Simulation summary

Ag5Pd (space group R32, #155), in the unit cell of Ag5In by r²SCAN (remark: without LO-TO splitting) → highest Γ-point phonon frequency 146 cm^-1
MgYAuGa (space group F-43m, #216) by HSE (remark: without LO-TO splitting) → highest Γ-point phonon frequency 210 cm^-1
SrHgSi (space group P63/mmc, #194) by HSE12s → elastic stiffness constant C44 30.19 GPa, ν_H 0.210, longitudinal sound velocity v_l (polycrystalline) 3.821 km/s, polycrystalline transverse sound velocity 2.316 km/s, Debye temperature (elastic) 256.0 K
ScSn2NbO6 (space group Amm2, #38) by GGA-PBEsol → polycrystalline transverse sound velocity 2.603 km/s, Debye temperature (elastic) 363.1 K